MgAgAl [Imma, No. 74]
functional: r²SCAN
DOS at the Fermi level: 0.21 per eV per atom

CsTlNpTe3 [P21/m, No. 11]
functional: r2SCAN+rVV10
DOS(EF) (with SOC): 0.45 per eV per atom